DFT results

Crystal, Case, Theory, Remark, Result
α-cristobalite SiO2(101) with 4.9 single silanols per nm², "ordered monolayer of the silanetriol C11H24O3Si (O-H* + R-Si(OH)3 → O-Si(OH)2R* + H2O, R = undec-10-enyl), 4.9 molecules per nm², 2 per cell", optB88-vdW on rev-vdW-DF2 geometries, this kind of calculation missed its lab check; such changes were mostly too negative; the silanes aren't cross-linked, "work function change upon coating (vacuum level shift, no band bending) 0.26 eV"
wurtzite Al0.67Sc0.33N with Lu on 4.17% of the cation sites, "stress-free, one quasi-random Al30Sc16Lu2N48 cell", DFT-r2SCAN, -, stiffened longitudinal acoustic velocity along c 8.20 km s⁻¹